Computed values

Calculations on Cu2GaAlS4 [I-42m] with DFT-r2SCAN yield a band gap pressure coefficient of 57.3 meV/GPa, a calculated hydrostatic deformation potential of the gap (dE_g/dlnV) of -5.06 eV, a calculated hydrostatic deformation potential of the lowest direct gap (dE/d ln V) of -5.06 eV and a B of 88.3 GPa.

With r²SCAN+U, we obtain for SrLa3Ni2O8 [Amm2] a band gap pressure coefficient of -2.0 meV/GPa, a calculated hydrostatic deformation potential of the gap (dE_g/dlnV) of 0.31 eV, a calculated hydrostatic deformation potential of the lowest direct gap (dE/d ln V) of -0.13 eV, a volume scaling exponent of the magnetic moment of 0.35 and a B of 156 GPa.

Calculations on Mg6TiO8 [Fm-3m] with DFT-r2SCAN yield a band gap pressure coefficient of 4.8 meV/GPa, a calculated hydrostatic deformation potential of the gap (dE_g/dlnV) of -0.71 eV, a calculated hydrostatic deformation potential of the lowest direct gap (dE/d ln V) of -0.41 eV and a B of 148 GPa.

In the lab, Si (Fd-3m) shows a pressure slope of the gap of -14 meV/GPa (indirect). In the lab, Si (cubic diamond, Fd-3m) shows a bulk modulus of 98 GPa (298 K). With DFT-r2SCAN, we obtain for Si [P222_1] a band gap pressure coefficient of -15.0 meV/GPa, a calculated hydrostatic deformation potential of the gap (dE_g/dlnV) of 1.35 eV, a calculated hydrostatic deformation potential of the lowest direct gap (dE/d ln V) of 1.29 eV and a B of 90.0 GPa.

Calculations on Ba4LaCrTi4O15 [Cmmm] with r²SCAN+U yield a band gap pressure coefficient of -12.1 meV/GPa, a calculated hydrostatic deformation potential of the gap (dE_g/dlnV) of 2.21 eV, a volume scaling exponent of the magnetic moment of 0.23 and a B of 182 GPa.

With DFT-r2SCAN, we obtain for double perovskite LiBa2ReO6 [Fm-3m] a band gap pressure coefficient of 2.5 meV/GPa, a calculated hydrostatic deformation potential of the gap (dE_g/dlnV) of -0.24 eV, a calculated hydrostatic deformation potential of the lowest direct gap (dE/d ln V) of -0.28 eV and a B of 94.4 GPa.

Measurements on ZnO (wurtzite, P63mc) find a pressure slope of the gap of 25 meV/GPa (direct gap) and a bulk modulus of 139.4 GPa. With DFT-r2SCAN, we obtain for ZnO [P6_3mc] a band gap pressure coefficient of 9.6 meV/GPa, a calculated hydrostatic deformation potential of the gap (dE_g/dlnV) of -1.44 eV, a calculated hydrostatic deformation potential of the lowest direct gap (dE/d ln V) of -1.44 eV and a B of 150 GPa.

With DFT-r2SCAN, we obtain for Ba3Bi2TeO9 [P-3c1] a band gap pressure coefficient of -23.7 meV/GPa, a calculated hydrostatic deformation potential of the gap (dE_g/dlnV) of 2.44 eV, a calculated hydrostatic deformation potential of the lowest direct gap (dE/d ln V) of 1.71 eV and a B of 103 GPa.

With DFT-r2SCAN, we obtain for CaSc2S4 [Cmcm] a band gap pressure coefficient of -39.2 meV/GPa, a calculated hydrostatic deformation potential of the gap (dE_g/dlnV) of 3.04 eV, a calculated hydrostatic deformation potential of the lowest direct gap (dE/d ln V) of 2.17 eV and a B of 77.7 GPa.

Calculations on Sr3Fe2(SeO3)6 [R-3c] with r²SCAN+U yield a band gap pressure coefficient of 4.4 meV/GPa, a calculated hydrostatic deformation potential of the gap (dE_g/dlnV) of -0.22 eV, a calculated hydrostatic deformation potential of the lowest direct gap (dE/d ln V) of -0.42 eV, a volume scaling exponent of the magnetic moment of 0.00 and a B of 50.4 GPa.

With r²SCAN+rVV10, we obtain for Tl3Ba2PaS6 [C2/m] a band gap pressure coefficient of -46.9 meV/GPa, a calculated hydrostatic deformation potential of the gap (dE_g/dlnV) of 1.63 eV, a calculated hydrostatic deformation potential of the lowest direct gap (dE/d ln V) of 2.26 eV and a B of 34.8 GPa.

In the lab, PbZrO3 (Pbam) shows a bulk modulus of 102 GPa. With DFT-r2SCAN, we obtain for PbZrO3 [Imma] a band gap pressure coefficient of -10.5 meV/GPa, a calculated hydrostatic deformation potential of the gap (dE_g/dlnV) of 1.71 eV, a calculated hydrostatic deformation potential of the lowest direct gap (dE/d ln V) of 1.45 eV and a B of 163 GPa.

With DFT-r2SCAN, we obtain for CsSb2F7 [C2/c] a band gap pressure coefficient of 4.1 meV/GPa, a calculated hydrostatic deformation potential of the gap (dE_g/dlnV) of -0.05 eV, a calculated hydrostatic deformation potential of the lowest direct gap (dE/d ln V) of 0.65 eV and a B of 11.8 GPa.

Calculations on Zn3GeTe2F6 [C2] with DFT-r2SCAN yield a band gap pressure coefficient of 90.1 meV/GPa, a calculated hydrostatic deformation potential of the gap (dE_g/dlnV) of -3.66 eV, a calculated hydrostatic deformation potential of the lowest direct gap (dE/d ln V) of -3.63 eV and a B of 40.6 GPa.

Calculations on NH4TlCl4 [I4_1/a] with r²SCAN+rVV10 yield a band gap pressure coefficient of -14.9 meV/GPa, a calculated hydrostatic deformation potential of the gap (dE_g/dlnV) of 0.25 eV, a calculated hydrostatic deformation potential of the lowest direct gap (dE/d ln V) of 0.25 eV and a B of 17.0 GPa.

Calculations on MnCr2TeO8 [Cmmm] with r²SCAN+U yield a band gap pressure coefficient of 8.5 meV/GPa, a calculated hydrostatic deformation potential of the gap (dE_g/dlnV) of -1.87 eV, a calculated hydrostatic deformation potential of the lowest direct gap (dE/d ln V) of -1.95 eV, a volume scaling exponent of the magnetic moment of 0.36 and a B of 219 GPa.

With DFT-r2SCAN, we obtain for BaSeO3 [Pnma] a band gap pressure coefficient of -18.1 meV/GPa, a calculated hydrostatic deformation potential of the gap (dE_g/dlnV) of 0.88 eV, a calculated hydrostatic deformation potential of the lowest direct gap (dE/d ln V) of 0.82 eV and a B of 48.3 GPa.

Calculations on MnS6F2 [C2/m] with r²SCAN+rVV10 yield a band gap pressure coefficient of 13.7 meV/GPa, a calculated hydrostatic deformation potential of the gap (dE_g/dlnV) of -0.44 eV, a volume scaling exponent of the magnetic moment of 0.04 and a B of 31.9 GPa.

With DFT-r2SCAN, we obtain for Na5NbO5 [C2/c] a band gap pressure coefficient of 27.4 meV/GPa, a calculated hydrostatic deformation potential of the gap (dE_g/dlnV) of -1.65 eV, a calculated hydrostatic deformation potential of the lowest direct gap (dE/d ln V) of -1.65 eV and a B of 60.3 GPa.

Calculations on Ca3MgS4 [P4/mmm] with DFT-r2SCAN yield a band gap pressure coefficient of -39.1 meV/GPa, a calculated hydrostatic deformation potential of the gap (dE_g/dlnV) of 2.51 eV, a calculated hydrostatic deformation potential of the lowest direct gap (dE/d ln V) of 2.51 eV and a B of 64.1 GPa.

Calculations on pyrochlore Y2Ge2O7 with DFT-r2SCAN yield a band gap pressure coefficient of 62.5 meV/GPa, a calculated hydrostatic deformation potential of the gap (dE_g/dlnV) of -13.5 eV, a calculated hydrostatic deformation potential of the lowest direct gap (dE/d ln V) of -12.9 eV and a B of 216 GPa.

Calculations on Mg6SiO8 [Fm-3m] with DFT-r2SCAN yield a band gap pressure coefficient of 59.2 meV/GPa, a calculated hydrostatic deformation potential of the gap (dE_g/dlnV) of -9.39 eV, a calculated hydrostatic deformation potential of the lowest direct gap (dE/d ln V) of -9.14 eV and a B of 159 GPa.

With DFT-r2SCAN, we obtain for Na2YbWO4(PO4) [Ibca] a band gap pressure coefficient of 15.7 meV/GPa, a calculated hydrostatic deformation potential of the gap (dE_g/dlnV) of -1.02 eV, a calculated hydrostatic deformation potential of the lowest direct gap (dE/d ln V) of -0.94 eV, a volume scaling exponent of the magnetic moment of 0.02 and a B of 65.2 GPa.

With DFT-r2SCAN, we obtain for RbRuF6 [R-3m] a band gap pressure coefficient of -11.8 meV/GPa, a calculated hydrostatic deformation potential of the gap (dE_g/dlnV) of 0.23 eV, a calculated hydrostatic deformation potential of the lowest direct gap (dE/d ln V) of 0.23 eV, a volume scaling exponent of the magnetic moment of 0.02 and a B of 19.2 GPa.

With r²SCAN+U, we obtain for Mg2ScWO6 [P1] a band gap pressure coefficient of -5.3 meV/GPa, a calculated hydrostatic deformation potential of the gap (dE_g/dlnV) of 0.92 eV, a calculated hydrostatic deformation potential of the lowest direct gap (dE/d ln V) of 0.27 eV, a volume scaling exponent of the magnetic moment of 0.17 and a B of 173 GPa.

Calculations on Ag5Au3S4 [P1] with DFT-r2SCAN yield a band gap pressure coefficient of -30.2 meV/GPa, a calculated hydrostatic deformation potential of the gap (dE_g/dlnV) of 1.35 eV, a calculated hydrostatic deformation potential of the lowest direct gap (dE/d ln V) of -0.82 eV and a B of 44.7 GPa.

With DFT-r2SCAN, we obtain for K2In2B2P4O16(OH)2 [P-1] a band gap pressure coefficient of 84.0 meV/GPa, a calculated hydrostatic deformation potential of the gap (dE_g/dlnV) of -4.64 eV, a calculated hydrostatic deformation potential of the lowest direct gap (dE/d ln V) of -4.15 eV and a B of 55.2 GPa.

Calculations on CsCrI3 [Pbcn] with r²SCAN+U+rVV10 yield a band gap pressure coefficient of -142 meV/GPa, a calculated hydrostatic deformation potential of the gap (dE_g/dlnV) of 2.10 eV, a calculated hydrostatic deformation potential of the lowest direct gap (dE/d ln V) of 1.61 eV, a volume scaling exponent of the magnetic moment of 0.11 and a B of 14.9 GPa.

With r²SCAN+U, we obtain for MgMnP4O12 [C2/c] a band gap pressure coefficient of -66.1 meV/GPa, a calculated hydrostatic deformation potential of the gap (dE_g/dlnV) of 4.16 eV, a calculated hydrostatic deformation potential of the lowest direct gap (dE/d ln V) of 3.97 eV, a volume scaling exponent of the magnetic moment of 0.02 and a B of 62.9 GPa.

Experiment gives PbMoO4 (I41/a) a bulk modulus of 70.71 GPa (298 K, adiabatic, Hill average from single-crystal elastic constants, ultrasonic pulse). With DFT-r2SCAN, we obtain for wulfenite (PbMoO4) a band gap pressure coefficient of -73.5 meV/GPa, a calculated hydrostatic deformation potential of the gap (dE_g/dlnV) of 5.52 eV, a calculated hydrostatic deformation potential of the lowest direct gap (dE/d ln V) of 4.85 eV and a B of 75.0 GPa.

With r²SCAN+rVV10, we obtain for CsTmZnSe3 [Cmcm] (remark: 4f levels left out) a band gap pressure coefficient of -68.9 meV/GPa, a calculated hydrostatic deformation potential of the gap (dE_g/dlnV) of 2.01 eV, a calculated hydrostatic deformation potential of the lowest direct gap (dE/d ln V) of 0.24 eV and a B of 29.1 GPa.

With DFT-r2SCAN, we obtain for perovskite SmScO3 (remark: 4f levels left out) a band gap pressure coefficient of 11.0 meV/GPa, a calculated hydrostatic deformation potential of the gap (dE_g/dlnV) of -1.94 eV, a calculated hydrostatic deformation potential of the lowest direct gap (dE/d ln V) of -1.94 eV and a B of 177 GPa.